Calculated properties

With r2SCAN+rVV10, we obtain for tetragonal intermetallic NaLi4Ti4Ga6 (space group P4/mmm) (no spin) a volume of 17.8 Å³/atom.